First-principles data

Cd₂SO (P4/mmm)
functional: DFT-r2SCAN
bulk modulus B: 103 GPa

Pt₂VSe₆ (C2/m), isolated sheet, 2-layer slab
functional: r2SCAN+rVV10
remark: doubtful: the cells may differ in a second way, such as a distortion that only some of them made, so their differences needn't come from the stated change
maximum atom-resolved spin moment: 1.375 μ_B